DFT results

HSE06 predicts that NbO$_4$Ti [I$\bar{4}$m2] (-1% uniaxial strain parallel to [001]) has a volume of 12.4 Å³/atom.
r2SCAN gives ordered LiMg$_{0.5}$Cd$_{0.5}$Sb [P$\bar{4}$m2] a volume of 24.6 Å³/atom.
r2SCAN gives cubic Br$_6$Rb$_2$Te a volume of 35.6 Å³/atom.
PET-OMAD-S (machine-learned potential) predicts that CaHNSr [R3m] has a volume of 17.3 Å³/atom.
BEEF-vdW predicts that ordered HgS$_{0.25}$Se$_{0.25}$Te$_{0.5}$ [I$\bar{4}$2m] has a volume of 34.0 Å³/atom.
SOGGA gives As$_2$CaCs$_2$Mg [P$\bar{4}$m2] a volume of 32.4 Å³/atom.
PET-MAD-S 1.6 (machine-learned potential) gives CsNa2Bi [Pmmn] a volume of 41.3 Å³/atom.
PBEsol+D4 predicts that MgCuO2 [P4/mmm] has a volume of 9.8 Å³/atom.